Computed values

CoCu [No. 194], (10-10) surface plane, 6.4 Å thick / PBEsol / work function 4.88 eV
BiSbI6 [No. 146] / PBE+D3(BJ) / bulk modulus B 12 GPa
WSiC2 [No. 186] / PBE (remark: without LO-TO splitting) / top zone-centre optical mode 760 cm⁻¹
La2LuScO6 [No. 6], neutral vacancy on the O sublattice (VO) (site 1 of 6), calculated in a cell of 30 atoms / HSEsol / calculated widest gap in the density of states around E_F 3.319 eV / calculated electronic gap between occupied and empty levels 1.387 eV